DFT results

Compound & Space group & System & Functional & Result \\
\hline
La$_{3}$SnTe$_{2}$ & C2/c, No. 15 & - & DFT (r2SCAN) & minimum ħω_p over polarizations 3.04 eV; ratio of the two largest principal plasma energies (smaller/larger) 1; solar absorptance α$_{s}$ (flat surface) 64 %; visible light transmittance of a film 10 nm thick 43 %; localized surface plasmon resonance quality factor −ε$_{1}$/ε$_{2}$ at 633 nm 0.00; reflectance at 633 nm 35 % \\
perovskite SrIrO$_{3}$ & Pnma, No. 62 & - & DFT (r2SCAN) & minimum ħω_p over polarizations 2.11 eV; ratio of the two largest principal plasma energies (smaller/larger) 0.98; solar absorptance α$_{s}$ (flat surface) 66 %; visible light transmittance of a film 200 nm thick 0.00 %; localized surface plasmon resonance quality factor −ε$_{1}$/ε$_{2}$ at 555 nm 0.00; reflectance at 555 nm 34 % \\
Y3Zr2N4 & P-3m1 & wavelength: 633, thickness: 10 & DFT (PBEsol) & minimum ħω_p over polarizations 2.01 eV; ratio of the two largest principal plasma energies (smaller/larger) 1; reflectance at 633 nm 65 %; localized surface plasmon resonance quality factor −ε$_{1}$/ε$_{2}$ at 633 nm 0.81; lightness in CIE L*a*b* colour space 82; a* value -5 \\
Cs$_{12}$Rb$_{3}$Au$_{4}$ & Im$\bar{3}$m, No. 229 & - & DFT (r2SCAN) & minimum ħω_p over polarizations 1.29 eV; ratio of the two largest principal plasma energies (smaller/larger) 1; solar absorptance α$_{s}$ (flat surface) 63 %; visible light transmittance of a film 10 nm thick 88 %; localized surface plasmon resonance quality factor −ε$_{1}$/ε$_{2}$ at 633 nm 0.70; reflectance at 633 nm 38 % \\
Y$_{4}$As$_{3}$S & I4/mmm, No. 139 & - & DFT (r2SCAN) & minimum ħω_p over polarizations 3.68 eV; ratio of the two largest principal plasma energies (smaller/larger) 1; solar absorptance α$_{s}$ (flat surface) 62 %; visible light transmittance of a film 10 nm thick 51 %; localized surface plasmon resonance quality factor −ε$_{1}$/ε$_{2}$ at 633 nm 0.00; reflectance at 633 nm 28 % \\
Y$_{2}$CoSi$_{2}$ & C2/m, No. 12 & wavelength: 1064, thickness: 10 & DFT (PBEsol) & minimum ħω_p over polarizations 1.93 eV; ratio of the two largest principal plasma energies (smaller/larger) 0.91; reflectance at 1064 nm 55 %; localized surface plasmon resonance quality factor −ε$_{1}$/ε$_{2}$ at 1064 nm 0.00; lightness in CIE L*a*b* colour space 74; a* value 0.00 \\
Ba$_{2}$PtGa & R3m, No. 160 & - & DFT (r2SCAN) & minimum ħω_p over polarizations 2.49 eV; ratio of the two largest principal plasma energies (smaller/larger) 1; solar absorptance α$_{s}$ (flat surface) 44 %; visible light transmittance of a film 10 nm thick 49 %; localized surface plasmon resonance quality factor −ε$_{1}$/ε$_{2}$ at 633 nm 0.69; reflectance at 633 nm 55 % \\
Li$_{4}$F$_{3}$ & R$\bar{3}$m, No. 166 & - & r²SCAN+rVV10 & minimum ħω_p over polarizations 0.05 eV; ratio of the two largest principal plasma energies (smaller/larger) 1; solar absorptance α$_{s}$ (flat surface) 39 %; visible light transmittance of a film 10 nm thick 98 %; localized surface plasmon resonance quality factor −ε$_{1}$/ε$_{2}$ at 633 nm 5.64; reflectance at 633 nm 64 % \\
K2Cr3Te6 & C2/m & - & r²SCAN+rVV10 & minimum ħω_p over polarizations 0.22 eV; ratio of the two largest principal plasma energies (smaller/larger) 1; solar absorptance α$_{s}$ (flat surface) 69 %; visible light transmittance of a film 10 nm thick 50 %; localized surface plasmon resonance quality factor −ε$_{1}$/ε$_{2}$ at 633 nm 0.00; reflectance at 633 nm 31 % \\
Sr$_{3}$Os$_{2}$O$_{9}$ & R$\bar{3}$m, No. 166 & - & DFT (r2SCAN) & minimum ħω_p over polarizations 0.41 eV; ratio of the two largest principal plasma energies (smaller/larger) 1; solar absorptance α$_{s}$ (flat surface) 70 %; visible light transmittance of a film 10 nm thick 89 %; localized surface plasmon resonance quality factor −ε$_{1}$/ε$_{2}$ at 633 nm 0.00; reflectance at 633 nm 4 % \\
Sc$_{4}$TiN$_{5}$ & I4/m, No. 87 & wavelength: 555, thickness: 200 & DFT (PBEsol) & minimum ħω_p over polarizations 4.06 eV; ratio of the two largest principal plasma energies (smaller/larger) 0.94; width of the transparency window above the lowest plasmon 0.30 eV; reflectance at 555 nm 28 %; localized surface plasmon resonance quality factor −ε$_{1}$/ε$_{2}$ at 555 nm 0.00; lightness in CIE L*a*b* colour space 60.3 \\
fluorite-type CoSi$_{2}$ & Fm$\bar{3}$m, No. 225 & wavelength: 555, thickness: 200 & DFT (PBEsol) & minimum ħω_p over polarizations 6.46 eV; ratio of the two largest principal plasma energies (smaller/larger) 1; reflectance at 555 nm 30 %; localized surface plasmon resonance quality factor −ε$_{1}$/ε$_{2}$ at 555 nm 0.00; lightness in CIE L*a*b* colour space 61.8; a* value -2 \\
Ti$_{2}$NbO$_{6}$ & P$\bar{3}$1m, No. 162 & - & DFT (r2SCAN) & minimum ħω_p over polarizations 1.45 eV; ratio of the two largest principal plasma energies (smaller/larger) 0.61; solar absorptance α$_{s}$ (flat surface) 76 %; visible light transmittance of a film 10 nm thick 94 %; localized surface plasmon resonance quality factor −ε$_{1}$/ε$_{2}$ at 633 nm 0.00; reflectance at 633 nm 10 % \\
Y$_{2}$ScS$_{3}$ & P$\bar{3}$m1, No. 164 & - & DFT (r2SCAN) & minimum ħω_p over polarizations 6.21 eV; ratio of the two largest principal plasma energies (smaller/larger) 0.96; solar absorptance α$_{s}$ (flat surface) 22 %; visible light transmittance of a film 10 nm thick 77 %; localized surface plasmon resonance quality factor −ε$_{1}$/ε$_{2}$ at 633 nm 3.56; reflectance at 633 nm 84 % \\
Ba$_{4}$Te$_{2}$I$_{3}$ & P$\bar{3}$m1, No. 164 & - & DFT (r2SCAN) & minimum ħω_p over polarizations 0.03 eV; ratio of the two largest principal plasma energies (smaller/larger) 1; solar absorptance α$_{s}$ (flat surface) 75 %; localized surface plasmon resonance quality factor −ε$_{1}$/ε$_{2}$ at 1550 nm 0.04; reflectance at 1550 nm 58 %; difference in reflectivity between polarization directions at a wavelength of 1550 nm 18 points \\
MgZr$_{2}$N$_{3}$ & Pnma, No. 62 & - & DFT (r2SCAN) & minimum ħω_p over polarizations 3.96 eV; ratio of the two largest principal plasma energies (smaller/larger) 0.72; solar absorptance α$_{s}$ (flat surface) 49 %; visible light transmittance of a film 10 nm thick 84 %; localized surface plasmon resonance quality factor −ε$_{1}$/ε$_{2}$ at 633 nm 0.36; reflectance at 633 nm 40 % \\
Mg$_{3}$PtAl$_{3}$Ge$_{2}$ & P$\bar{6}$2m, No. 189 & wavelength: 532, thickness: 10 & DFT (PBEsol) & minimum ħω_p over polarizations 3.70 eV; ratio of the two largest principal plasma energies (smaller/larger) 0.69; reflectance at 532 nm 58 %; localized surface plasmon resonance quality factor −ε$_{1}$/ε$_{2}$ at 532 nm 0.00; lightness in CIE L*a*b* colour space 81; a* value 5 \\
Nd6Zn5 & I4/mmm & wavelength: 633, thickness: 10 & DFT (PBEsol) & minimum ħω_p over polarizations 1.51 eV; ratio of the two largest principal plasma energies (smaller/larger) 1; reflectance at 633 nm 60 %; localized surface plasmon resonance quality factor −ε$_{1}$/ε$_{2}$ at 633 nm 0.21; lightness in CIE L*a*b* colour space 81; a* value 0.00 \\
TiW & Cmmm & wavelength: 555, thickness: 200 & DFT (PBEsol) & minimum ħω_p over polarizations 6.89 eV; ratio of the two largest principal plasma energies (smaller/larger) 0.97; reflectance at 555 nm 53 %; localized surface plasmon resonance quality factor −ε$_{1}$/ε$_{2}$ at 555 nm 0.07; lightness in CIE L*a*b* colour space 79; a* value 4 \\
SrMgN & Cmcm, No. 63 & - & DFT (r2SCAN) & minimum ħω_p over polarizations 0.81 eV; ratio of the two largest principal plasma energies (smaller/larger) 0.89; solar absorptance α$_{s}$ (flat surface) 60 %; visible light transmittance of a film 10 nm thick 80 %; localized surface plasmon resonance quality factor −ε$_{1}$/ε$_{2}$ at 633 nm 0.00; reflectance at 633 nm 3 % \\
Hf3AlC2 MAX phase & P63/mmc & wavelength: 580, thickness: 10 & DFT (r2SCAN) & minimum ħω_p over polarizations 1.89 eV; ratio of the two largest principal plasma energies (smaller/larger) 1; reflectance at 580 nm 46 %; localized surface plasmon resonance quality factor −ε$_{1}$/ε$_{2}$ at 580 nm 0.00; lightness in CIE L*a*b* colour space 73; a* value 0.00 \\
Sc3GeTe2 & Fddd & - & DFT (r2SCAN) & minimum ħω_p over polarizations 2.92 eV; ratio of the two largest principal plasma energies (smaller/larger) 1; solar absorptance α$_{s}$ (flat surface) 60 %; visible light transmittance of a film 10 nm thick 36 %; localized surface plasmon resonance quality factor −ε$_{1}$/ε$_{2}$ at 633 nm 0.00; reflectance at 633 nm 39 % \\
In3Se4 & P-43m & - & r²SCAN+rVV10 & minimum ħω_p over polarizations 3.09 eV; ratio of the two largest principal plasma energies (smaller/larger) 1; solar absorptance α$_{s}$ (flat surface) 71 %; visible light transmittance of a film 10 nm thick 90 %; localized surface plasmon resonance quality factor −ε$_{1}$/ε$_{2}$ at 633 nm 0.00; reflectance at 633 nm 12 % \\
Ti$_{4}$Zn$_{2}$O & C2/m, No. 12 & wavelength: 555, thickness: 200 & DFT (PBEsol) & minimum ħω_p over polarizations 2.44 eV; ratio of the two largest principal plasma energies (smaller/larger) 0.61; reflectance at 555 nm 52 %; localized surface plasmon resonance quality factor −ε$_{1}$/ε$_{2}$ at 555 nm 0.01; lightness in CIE L*a*b* colour space 77.2; a* value 2 \\
cubic NiBaO3 & Pm-3m, No. 221 & - & DFT (r2SCAN) & minimum ħω_p over polarizations 3.85 eV; ratio of the two largest principal plasma energies (smaller/larger) 1; solar absorptance α$_{s}$ (flat surface) 42 %; visible light transmittance of a film 200 nm thick 0.00 %; localized surface plasmon resonance quality factor −ε$_{1}$/ε$_{2}$ at 555 nm 0.91; reflectance at 555 nm 54 % \\
CaTaN$_{2}$ & R$\bar{3}$m, No. 166 & - & DFT (r2SCAN) & minimum ħω_p over polarizations 3.94 eV; ratio of the two largest principal plasma energies (smaller/larger) 1; solar absorptance α$_{s}$ (flat surface) 50 %; visible light transmittance of a film 10 nm thick 57 %; localized surface plasmon resonance quality factor −ε$_{1}$/ε$_{2}$ at 633 nm 0.00; reflectance at 633 nm 24 % \\
Ca$_{3}$N & P6$_{3}$/mcm, No. 193 & wavelength: 1064, thickness: 10 & DFT (PBEsol) & minimum ħω_p over polarizations 2.84 eV; ratio of the two largest principal plasma energies (smaller/larger) 0.73; width of the transparency window above the lowest plasmon 0.00 eV; reflectance at 1064 nm 81 %; localized surface plasmon resonance quality factor −ε$_{1}$/ε$_{2}$ at 1064 nm 1.96; lightness in CIE L*a*b* colour space 52 \\
Mg$_{3}$Pd$_{4}$Bi & R$\bar{3}$m, No. 166 & wavelength: 633, thickness: 10 & DFT (PBEsol) & minimum ħω_p over polarizations 4.40 eV; ratio of the two largest principal plasma energies (smaller/larger) 1; reflectance at 633 nm 60 %; localized surface plasmon resonance quality factor −ε$_{1}$/ε$_{2}$ at 633 nm 0.59; lightness in CIE L*a*b* colour space 78; a* value 4 \\
GeAs3S6 & R3 & - & DFT (r2SCAN) & minimum ħω_p over polarizations 1.56 eV; ratio of the two largest principal plasma energies (smaller/larger) 1; solar absorptance α$_{s}$ (flat surface) 73 %; localized surface plasmon resonance quality factor −ε$_{1}$/ε$_{2}$ at 1064 nm 0.00; reflectance at 1064 nm 23 %; difference in reflectivity between polarization directions at a wavelength of 1064 nm 6 points \\
Nb$_{3}$Cr$_{3}$N & Fd$\bar{3}$m, No. 227 & wavelength: 633, thickness: 10 & DFT (PBEsol) & minimum ħω_p over polarizations 1.74 eV; ratio of the two largest principal plasma energies (smaller/larger) 1; reflectance at 633 nm 63 %; localized surface plasmon resonance quality factor −ε$_{1}$/ε$_{2}$ at 633 nm 0.00; lightness in CIE L*a*b* colour space 83; a* value 0.00 \\
Ca$_{3}$CrS$_{5}$ & P6$_{3}$/mcm, No. 193 & - & DFT (r2SCAN) & minimum ħω_p over polarizations 0.09 eV; ratio of the two largest principal plasma energies (smaller/larger) 0.02; solar absorptance α$_{s}$ (flat surface) 69 %; visible light transmittance of a film 10 nm thick 73 %; localized surface plasmon resonance quality factor −ε$_{1}$/ε$_{2}$ at 633 nm 0.00; reflectance at 633 nm 20 % \\
Nb3Se4 & P63/m & wavelength: 633, thickness: 10 & DFT (r2SCAN) & minimum ħω_p over polarizations 0.78 eV; ratio of the two largest principal plasma energies (smaller/larger) 0.27; reflectance at 633 nm 42 %; localized surface plasmon resonance quality factor −ε$_{1}$/ε$_{2}$ at 633 nm 0.00; lightness in CIE L*a*b* colour space 72; a* value -4 \\